Simulation summary

We ran SCAN on TiPdAgIn (space group F$\bar{4}$3m, no. 216) (pressure: 4 GPa) and found that its computed band gap is 0.00 eV.

We ran PBE on TaAs (space group F$\bar{4}$3m, no. 216) and found that its computed band gap is 0.00 eV.

We ran GW (G0W0@PBE) on ordered Ga$_{0.75}$Al$_{0.25}$As (space group P$\bar{4}$m2, no. 115) and found that its computed band gap is 1.22 eV. As measured, Ga0.75Al0.25As (alloy, F-43m) has a band gap of 1.81 eV (film, 300 K, direct, reflectivity).

We ran rSCAN on RuSi$_{2}$ (space group Fm$\bar{3}$m, no. 225) (at the lattice parameters of NiSi$_{2}$) and found that its computed band gap is 0.00 eV.